DFT results

Crystal  Space group  Case  measured  Method  Remark  Result
SrIrF6  #148  -  -  DFT (r2SCAN)  doubtful: it relaxed to a cell whose proportions differ from the given one's by over 8%  softest optical mode frequency at q = 0 (negative if unstable) 92.64 cm⁻¹
AgTl4AlSe8  #111  -  -  DFT-PBEsol  -  softest optical mode frequency at q = 0 (negative if unstable) 26.49 cm⁻¹
Na3Ba3AsSb2  #189  -  -  hybrid DFT (HSE06)  -  softest optical mode frequency at q = 0 (negative if unstable) 67.49 cm⁻¹
BaHfAs2  #166  -  -  hybrid DFT (HSE06)  -  softest optical mode frequency at q = 0 (negative if unstable) 79.53 cm⁻¹
NiB  #62  -  -  hybrid DFT (HSE06)  -  softest optical mode frequency at q = 0 (negative if unstable) 172.7 cm⁻¹
SnO2  Pnma  -  SnO2 (P42/mnm): refractive index 2.1; SnO2 (rutile, P42/mnm): electronic permittivity 3.92 (low temperature)  DFT-PBEsol  -  softest optical mode frequency at q = 0 (negative if unstable) 31.52 cm⁻¹; ε_∞ (isotropic average) 4.224; orientationally averaged refractive index in the long-wavelength limit 2.055
LaMgZn2  #38  -  -  DFT-PBEsol  -  softest optical mode frequency at q = 0 (negative if unstable) 100.3 cm⁻¹
ordered Mg0.8Cd0.2Te  #160  -  -  PET-MAD-S 1.6 (machine-learned potential)  -  softest optical mode frequency at q = 0 (negative if unstable) 22.89 cm⁻¹; mean phonon thermal conductivity κ_ph at a temperature of 300 K 6.771 W/(m K); lattice thermal conductivity κ_⊥ (normal to c) at room temperature 7.767 W/(m K); orientation-averaged phonon thermal conductivity at room temperature for isotopically pure material 7.010 W/(m K)
CuPdP  #216  -  -  DFT-PBEsol  -  softest optical mode frequency at q = 0 (negative if unstable) 155.2 cm⁻¹; total EPC strength λ 0.670; mean free path l_e of conduction electrons at room temperature 4.403 nm
Pb3SnSe4  R-3m  -3% biaxial strain in the (0001) plane, other dimensions held  -  DFT (LDA)  -  softest optical mode frequency at q = 0 (negative if unstable) 47.95 cm⁻¹
BaSr2CaTe4  #65  -  -  DFT (r2SCAN)  -  softest optical mode frequency at q = 0 (negative if unstable) 49.22 cm⁻¹; ε_∞ (isotropic average) 5.495; orientationally averaged refractive index in the long-wavelength limit 2.344
HgZnSSe  P63mc  -  -  hybrid DFT (HSE06)  -  softest optical mode frequency at q = 0 (negative if unstable) 25.30 cm⁻¹
HfSn4S6Se4  P3m1  +0.75% biaxial strain in the (0001) plane  -  PET-OMat-S+D3(BJ) (machine-learned potential)  -  softest optical mode frequency at q = 0 (negative if unstable) 14.64 cm⁻¹
Ca3Mg2Cu2P4  P-3m1  -  -  MACE-MPA-0 (machine-learned potential)  -  softest optical mode frequency at q = 0 (negative if unstable) 74.58 cm⁻¹
Ga7As6Sb  #160  -  -  PET-OMAD-S+D3(BJ) (machine-learned potential)  -  softest optical mode frequency at q = 0 (negative if unstable) 30.32 cm⁻¹; mean phonon thermal conductivity κ_ph at a temperature of 300 K 17.01 W/(m K); lattice thermal conductivity κ_⊥ (normal to c) at room temperature 18.60 W/(m K); κ_L,c(300 K) 13.84 W/(m K); orientation-averaged phonon thermal conductivity at room temperature for isotopically pure material 17.27 W/(m K)
NbPO5  #129  +0.8% biaxial strain in the (100) plane  -  DFT (r2SCAN)  -  softest optical mode frequency at q = 0 (negative if unstable) 30.53 cm⁻¹
CoSbS  #31  on the lattice of CoAsS  -  DFT (r2SCAN)  -  softest optical mode frequency at q = 0 (negative if unstable) 134.3 cm⁻¹
CaN2Cl2  #12  +0.8% biaxial strain in the (001) plane  -  HSE06+D3  -  softest optical mode frequency at q = 0 (negative if unstable) 32.40 cm⁻¹
In3Ga2P2Sb3  #160  on the lattice of In3Al2P2Sb3  -  DFT-PBEsol  -  softest optical mode frequency at q = 0 (negative if unstable) 25.71 cm⁻¹
CdZn2STe2  #119  +3% uniaxial strain along [001]  -  vdW-DF-C09  -  softest optical mode frequency at q = 0 (negative if unstable) 35.99 cm⁻¹
FeB  #63  -  -  DFT (r2SCAN)  -  softest optical mode frequency at q = 0 (negative if unstable) 248.9 cm⁻¹
Ca2ZrTiN4  #99  -  -  DFT (r2SCAN)  -  softest optical mode frequency at q = 0 (negative if unstable) 81.78 cm⁻¹
Ir4Cu3  #146  at 5 GPa  -  hybrid DFT (HSE06)  -  softest optical mode frequency at q = 0 (negative if unstable) 106.7 cm⁻¹
NbMo2  #65  -  -  PET-OMAD-S (machine-learned potential)  -  softest optical mode frequency at q = 0 (negative if unstable) 138.8 cm⁻¹
CaO2  #205  -  -  SevenNet-0 (machine-learned potential)  -  softest optical mode frequency at q = 0 (negative if unstable) 103.1 cm⁻¹
Li3In  #225  at 3 GPa  -  BEEF-vdW  -  softest optical mode frequency at q = 0 (negative if unstable) 247.5 cm⁻¹
La3Y3Zn3AlSn2  #44  on the lattice of La3Y3Zn3AlGa2  -  DFT (r2SCAN)  -  softest optical mode frequency at q = 0 (negative if unstable) 35.23 cm⁻¹
LiLaSTe  #156  -  -  WC  -  softest optical mode frequency at q = 0 (negative if unstable) 88.88 cm⁻¹
Na2MgSnSe4  #82  at 1 GPa  -  hybrid DFT (HSE06)  -  softest optical mode frequency at q = 0 (negative if unstable) 55.00 cm⁻¹
CsCl-type FeSi  -  +3% biaxial strain in the (001) plane  -  hybrid DFT (HSE06)  -  softest optical mode frequency at q = 0 (negative if unstable) 283.9 cm⁻¹
Sn3Se4  #55  on the lattice of Pb3Se4  -  DFT (r2SCAN)  doubtful: it relaxed to a cell whose proportions differ from the given one's by over 8%  softest optical mode frequency at q = 0 (negative if unstable) 17.33 cm⁻¹
Sr2FeCuO6  #148  -  -  MACE-MPA-0 (machine-learned potential)  doubtful  softest optical mode frequency at q = 0 (negative if unstable) 28.14 cm⁻¹